Calculated properties

Within DFT (r2SCAN), a Ga atom (bonded to 4 O at 1.81 to 1.86 Å) (the lower in coupling of 2 such) in a-InGaZnO4 at a low density of 5.24 g/cm³ (defect-free, quenched sample 8) (remark: such values missed their lab check; a learned potential made the glass) is found to have a C_Q(⁷¹Ga) of -7.0 MHz and a ηQ of 0.61.